Task: estimate the LAK on r²SCAN geometries result for an In atom (neighbours O at 2.11, 2.12, 2.15, 2.16 and 2.21 Å; nearest metal Ga at 3.00 Å; 5.48 Å from the defect) at an O vacancy holding one H (charge 0; as H on metal; the missing O was bonded to 2 In and 1 Zn; nearest metals In at 1.6 Å, Zn at 2.4 Å, In at 2.4 Å, Ga at 3.0 Å and In at 3.7 Å) in InGaZnO₄ in a low-density amorphous state at 4.75 g/cm³ (remark: a learned potential made the glass; it may ionize in a larger cell; this form is never the stable one in HSE06).
Answer: net s spin on the atom (in its PAW sphere) 0.006 electrons, net p spin on the atom (in its PAW sphere) 0.003 electrons and net d spin on the atom (in its PAW sphere) 0.001 electrons